Q: What does optB88-vdW//rev-vdW-DF2 give for the Co(CH₂CHCH₂)(CO)₃ adsorbate on the Co/Si-terminated CoSi₂(110) facet (remark: the same calculation in rev-vdW-DF2 missed its lab check on binding energies)?
A: The harmonic Gibbs free energy of adsorption at 10 Pa and 200 °C is 0.64 eV, the harmonic Gibbs free energy of adsorption at 10 Pa and 300 °C is 0.90 eV and the harmonic Gibbs free energy of adsorption at 10 Pa and 400 °C is 1.16 eV.

Q: What does r2SCAN ΔSCF on r2SCAN+rVV10 geometries give for a surface F atom (bonded to Si; 0.5 Å below the adsorbate-free surface's top heavy atom) beside intact adsorbed MoO2Cl2 on F–Si(100)(2×1) with one Si–F bond per dimer atom (0.85 nm⁻² coverage) (remark: its lab check passed, but had no case like this; a bond of the surface opens)?
A: The F 1s core ionization energy (relative to the vacuum level of the surface with no adsorbate, calibrated using one experimental peak) is 692.16 eV.

Task: estimate the r2SCAN-D4//ωB97X-D3(BJ) result for gaseous TaCl5(NCMe) (name: (acetonitrile)pentachlorotantalum) (remark: not checked against measurements).
Answer: vertical IP 9.53 eV, first adiabatic ionization energy 9.18 eV, electron affinity (vertical) 1.65 eV, adiabatic electron affinity 1.98 eV and VDE (anion) 2.22 eV

Q: What does transition-state theory on RPBE//r2SCAN+rVV10 give for the reaction O-H* + MoO2Cl2 → O-MoO2Cl* + HCl (first ligand exchange) on GaAs(110), with one OH on each top Ga and one H on each top As (1.35 nm² cell) (remark: r2SCAN+rVV10 missed its lab check on barriers; the products lie above the transition state)?
A: The base-10 logarithm of the per-site rate (s⁻¹, per free site) of barrier crossing from the gas at 1 Torr and 300 °C is -5.9 and the base-10 logarithm of the per-site rate (s⁻¹, per free site) of barrier crossing from the gas at 1 Torr and 400 °C is -5.1.

Task: estimate the r2SCAN+rVV10 result for CO on Si₀.₅Ge₀.₅(100) whose Si–Ge dimers carry OH on Si and H on Ge, alternating sides along the row (coverage 0.82 per nm², reacted: its C on 1 Ge and 1 Si, inserted into a surface bond, and in the surface 1 Ge-Si bond opened) (remark: not checked against measurements; one random arrangement of the alloy; other products may be lower).
Answer: adsorption energy of the reacted state relative to the gas-phase molecule (negative if exothermic) -0.44 eV

Task: estimate the r2SCAN result for one impact of a neutral 5 eV Cl atom on bare W(110) slab (normal incidence, aimed 0.1 Å from the topmost W atom, impact parameters 0.10 Å to top-layer W and 1.48 Å to W lying 2.1 Å below the top, slab temperature 0 K, at maximum force on the projectile) (remark: not checked against measurements; one trajectory, not a mean).
Answer: PE vs. resting slab + distant projectile 4.39 eV

Task: estimate the CCSD(T)//ωB97X-D3(BJ) result for gaseous La(OH) (name: hydroxolanthanum) (remark: not checked against measurements; not a one-electron transition, so may not be a spectrum's first strong band).
Answer: vertical IP 5.54 eV

Task: estimate the PBE0-D3(BJ) result for the gas-phase reaction Ti(OMe)3(OiPr) → Ti(OH)(OMe)3 + propene (remark: not checked against measurements).
Answer: ΔH‡ (298 K), one step 244.4 kJ/mol and STS − S_reactants at 298 K and 1 bar, single step -1 J/(mol K)